MACE-MPA-0 (machine-learned potential) run on CsCl-type MgSc finished: volume per atom = 23.2 Å³/atom